First-principles data

Formula & Symmetry & System & Functional & Remark & Lowest stable charge state [e] \\
\hline
InAl3P4 & P-43m & Ni on In's site, an ordered alloy & HSE06 hybrid DFT & a charge may not be stable; this method missed its lab check & -2 \\